Ru (0001), bare, tetrakis(dimethylamido)hafnium adsorbed on a full inhibitor layer of 2,2,6,6-tetramethyl-3,5-heptanedione (enol) (bound by Hthd → C11H19O2* + ½ H2; 1.9 per nm²), 1.57 nm² surface unit cell by transition-state theory on optB88-vdW//r2SCAN+rVV10 (remark: not checked against measurements; with estimated vibrations) -> log10 of the rate constant of molecular desorption in s⁻¹ (150 °C) 10.0, log10 of the rate constant of molecular desorption in s⁻¹ (250 °C) 11.8, log10 of the rate constant of molecular desorption in s⁻¹ (350 °C) 12.9
W (110), bare, Mo(CO)6 adsorbed on a full inhibitor layer of 1-hexyne (bound by BuCCH → C6H9* + ½ H2; 5.4 per nm²), 1.48 nm² surface unit cell by transition-state theory on r2SCAN+rVV10 (remark: not checked against measurements; with estimated vibrations) -> log10 of the rate constant of molecular desorption in s⁻¹ (150 °C) 12.3
NH2/NH-terminated amorphous Si3N4 (4.3 NH2/nm², 4.3 NH/nm²), H2 adsorbed on a full inhibitor layer of trichloro(propyl)silane (bound by Si(nPr)Cl3 + H* → SiC3H7Cl2* + HCl; 2.6 per nm²), 1.16 nm² surface unit cell by transition-state theory on rev-vdW-DF2//r2SCAN+rVV10 (remark: r2SCAN+rVV10 missed its lab check on layers' densities and losses; one patch of a glass that a learned potential made; the slab has a lower form) -> log10 of the rate constant of molecular desorption in s⁻¹ (350 °C) 13.0, log10 of the rate constant of molecular desorption in s⁻¹ (450 °C) 12.9
bare Co(0001), HfCl4 adsorbed on a full inhibitor layer of acetylacetone (enol) (bound by Hacac → C5H7O2* + ½ H2; 2.7 per nm²), 1.47 nm² cell by transition-state theory on optB88-vdW//r2SCAN+rVV10 (remark: not checked against measurements; with estimated vibrations) -> log10 of the rate constant of molecular desorption in s⁻¹ (150 °C) 11.9, log10 of the rate constant of molecular desorption in s⁻¹ (250 °C) 12.8
hydroxylated m-ZrO2(-111) surface (4.5 bridging OH/nm²), tetrakis(dimethylamido)zirconium adsorbed on a full inhibitor layer of bis(dimethylamino)dimethylsilane (bound by SiMe2(NMe2)2 + H* → SiC4H12N* + C2H7N; 2.3 per nm²), 1.33 nm² surface unit cell by transition-state theory on optB88-vdW//r2SCAN+rVV10 (remark: not checked against measurements; the reference layer relaxed to a lower form; with estimated vibrations) -> log10 of the rate constant of molecular desorption in s⁻¹ (150 °C) 10.6, log10 of the rate constant of molecular desorption in s⁻¹ (250 °C) 12.2
a-Al2O3 (7.2 OH/nm²), H2 adsorbed on a full inhibitor layer of methanesulfonic acid (bound by MeSO3H + OH* → CH3SO3* + H2O; 3.6 per nm²), 1.11 nm² surface unit cell by transition-state theory on r2SCAN+rVV10 (remark: this method missed its lab check on layers' densities and losses; one patch of a glass that a learned potential made; the reference surface relaxed to a lower form; the slab has a lower form) -> log10 of the rate constant of molecular desorption in s⁻¹ (350 °C) 13.0, log10 of the rate constant of molecular desorption in s⁻¹ (450 °C) 13.0
bare TiN(100), (benzene)(1,3-cyclohexadiene)ruthenium adsorbed on a full inhibitor layer of acetylacetone (enol) (bound by Hacac → C5H7O2* + ½ H2; 3.4 per nm²), 1.78 nm² cell by transition-state theory on r2SCAN+rVV10 (remark: not checked against measurements; its electronic state is in doubt; with estimated vibrations) -> log10 of the rate constant of molecular desorption in s⁻¹ (150 °C) 11.9
AlN(0001), with NH2 on three in four of the top Al atoms and NH3 on the rest, butanal adsorbed, 1.00 nm² cell by transition-state theory on rev-vdW-DF2//r2SCAN+rVV10 (remark: not checked against measurements; a lower, reacted state exists; the polar slab has an unscreened field) -> log10 of the rate constant of molecular desorption in s⁻¹ (150 °C) 12.6
amorphous Ta2O5 with 4.7 OH per nm², tetrakis(dimethylamido)hafnium adsorbed on a full inhibitor layer of (dimethylamino)trimethylsilane (bound by SiMe3(NMe2) + H* → SiC3H9* + C2H7N; 3.9 per nm²), 1.27 nm² cell by transition-state theory on HSE06-D3(BJ)//r2SCAN+rVV10 (remark: not checked against measurements; one patch of a glass that a learned potential made; the slab has a lower form; with estimated vibrations) -> log10 of the rate constant of molecular desorption in s⁻¹ (150 °C) 11.3, log10 of the rate constant of molecular desorption in s⁻¹ (250 °C) 12.8
amorphous HfO2 with 6.7 OH per nm², tetrakis(tert-butoxo)hafnium adsorbed on a full inhibitor layer of (dimethylamino)trimethylsilane (bound by SiMe3(NMe2) + H* → SiC3H9* + C2H7N; 2.5 per nm²), 1.19 nm² cell by transition-state theory on rev-vdW-DF2//r2SCAN+rVV10 (remark: not checked against measurements; crowded by its periodic images; one patch of a glass that a learned potential made; with estimated vibrations) -> log10 of the rate constant of molecular desorption in s⁻¹ (150 °C) 12.2
amorphous Si2N2O with 1.7 NH2, 3.4 OH and 3.4 NH per nm², HfCl4 adsorbed on a full inhibitor layer of (dimethylamino)trimethylsilane (bound by SiMe3(NMe2) + H* → SiC3H9* + C2H7N; 2.5 per nm²), 1.18 nm² cell by transition-state theory on r2SCAN+rVV10 (remark: not checked against measurements; one patch of a glass that a learned potential made; the slab has a lower form; with estimated vibrations) -> log10 of the rate constant of molecular desorption in s⁻¹ (150 °C) 12.6
methyl-functionalized amorphous SiO2 (model of SiOCH) with 2.8 Si-CH3/nm² and 1.4 OH/nm², H2 adsorbed on a full inhibitor layer of hexafluoroacetylacetone (enol) (bound by Hhfac + OH* → C5HO2F6* + H2O; 0.7 per nm²), 1.45 nm² surface unit cell by transition-state theory on rev-vdW-DF2//r2SCAN+rVV10 (remark: r2SCAN+rVV10 missed its lab check on layers' densities and losses; one patch of a glass that a learned potential made; the slab may have a lower form) -> log10 of the rate constant of molecular desorption in s⁻¹ (150 °C) 12.6, log10 of the rate constant of molecular desorption in s⁻¹ (250 °C) 12.5, log10 of the rate constant of molecular desorption in s⁻¹ (350 °C) 12.5, log10 of the rate constant of molecular desorption in s⁻¹ (450 °C) 12.4
Si(100)-(2×1), with one H on each dimer atom, AsH3 adsorbed, 1.18 nm² cell by transition-state theory on ωB97M-V//r2SCAN+rVV10 (remark: not checked against measurements) -> log10 of the rate constant of molecular desorption in s⁻¹ (150 °C) 12.5, log10 of the rate constant of molecular desorption in s⁻¹ (250 °C) 12.9
a-TiO2 (4.1 OH/nm²), tetrakis(dimethylamido)titanium adsorbed on a full inhibitor layer of (dimethylamino)trimethylsilane (bound by SiMe3(NMe2) + H* → SiC3H9* + C2H7N; 3.4 per nm²), 1.46 nm² surface unit cell by transition-state theory on optB88-vdW//r2SCAN+rVV10 (remark: not checked against measurements; one patch of a glass that a learned potential made; with estimated vibrations) -> log10 of the rate constant of molecular desorption in s⁻¹ (150 °C) 9.4, log10 of the rate constant of molecular desorption in s⁻¹ (250 °C) 11.2, log10 of the rate constant of molecular desorption in s⁻¹ (350 °C) 12.4
Ge(100)-(2×1) with two H per dimer, one on each dimer atom, GeH4 adsorbed, 1.28 nm² surface unit cell by transition-state theory on HSE06-D3(BJ)//r2SCAN+rVV10 (remark: not checked against measurements) -> log10 of the rate constant of molecular desorption in s⁻¹ (150 °C) 11.5, log10 of the rate constant of molecular desorption in s⁻¹ (250 °C) 12.0, log10 of the rate constant of molecular desorption in s⁻¹ (350 °C) 12.3, log10 of the rate constant of molecular desorption in s⁻¹ (450 °C) 12.5
Cu2O(100) with bridging OH at an areal density of 5.6/nm², standing in for copper's native oxide, bis(ethylcyclopentadienyl)ruthenium adsorbed on a full inhibitor layer of aniline (bound by aniline + OH* → C6H6N* + H2O; 4.2 per nm²), 1.43 nm² surface unit cell by transition-state theory on rev-vdW-DF2//r2SCAN+rVV10 (remark: not checked against measurements; with estimated vibrations) -> log10 of the rate constant of molecular desorption in s⁻¹ (150 °C) 12.3